Li3AgMg2C4O12 [P1] | r2SCAN+rVV10 (remark: doubtful: it includes the strain energy of another functional's geometry) | ΔH_mix relative to Ag2MgC2O6 (R-3) and Li2MgC2O6 (R-3): 22.90 meV atom⁻¹